r2SCAN+rVV10 run on InCoIrSc(110) surface (F-43m, no. 216), film thickness 4.4 Å (remark: doubtful) finished: density of states within about 0.2 eV of the Fermi energy = 0.580 states/eV per atom